DFT results

r2SCAN+rVV10 run on SrCa5S6 (#12), arsenic substitutional on sulfur (site 2 of 2), sublattice concentration 1/24 finished: net spin moment of the cell = 1 μB, largest spin moment on one atom = 0.557 μB
optB86b-vdW run on Nb2W2S3Se5 (#6) finished: density of states within about 0.4 eV of the Fermi level = 0.441 states/eV per atom